Q: What does r2SCAN on r2SCAN+rVV10 geometries give for a Cl atom (in Cl3Hf; bonded to Hf) of reacted HfCl4 (split into Cl3Hf (on O and Y) and Cl (on Y)) on clean (111) facet of bixbyite-structured Y<sub>2</sub>O<sub>3</sub> (at a coverage of 0.52/nm²) (remark: other products may be lower)?
A: The Bader charge on Cl in the ground state is -0.66 e, the Bader atomic charge q(Cl) in the core-hole final state, hole charge counted is 0.08 e and the gain in QTAIM electron population of the adsorbate due to the core hole (exaggerates the charge transfer) is 0.25.

Q: What does r²SCAN give for an extra Cl atom in amorphous Ta4N (in one cell, at the highest saddle of the easiest endless path, with nearby atoms Ta 2.30, Ta 2.30, Ta 2.41, Ta 2.51, Ta 2.79, Ta 2.80 Å away) (remark: a learned potential made the glass)?
A: The Bader charge on Cl is -1.07 e, the approx. partial volume V_Cl is 18.8 Å3 and the largest displacement magnitude among host atoms (on Ta) is 0.84 Å.

Task: estimate the r2SCAN on r2SCAN+rVV10 geometries result for a Cl atom (in AlCl; bonded to Al; accepting an H bond from O) of the adsorbed product of the step O-H* + O-AlCl2* → (O)2AlCl* + HCl (earlier: AlCl3 monomer binds at O-H and loses Cl as HCl) on amorphous InGaZnO4 with 6.9 OH per nm² (coverage 0.86 per nm²) (remark: one small patch, and a learned potential made the glass; the surface is metastable, as it has a lower form; the product may have lower forms).
Answer: Bader charge on Cl in the ground state -0.81 e, Bader atomic charge q(Cl) in the core-hole final state, hole charge counted 0.02 e and gain in QTAIM electron population of the adsorbate due to the core hole (exaggerates the charge transfer) 0.17

Q: What does r2SCAN on r2SCAN+rVV10 geometries give for a Cl atom (in BCl2; bonded to B; one of 2 alike) of reacted BCl3 (split into BCl2 (on O) and Cl (on In)) on bare bixbyite In2O3(111) (coverage 0.56 per nm²) (remark: other products may be lower)?
A: The Bader charge on Cl in the ground state is -0.70 e, the Bader atomic charge q(Cl) in the core-hole final state, hole charge counted is 0.05 e, the gain in QTAIM electron population of the adsorbate due to the core hole (exaggerates the charge transfer) is 0.17 and the range of initial-state Cl 2p3/2 core-level shifts among like atoms (max − min) is 0.06 eV.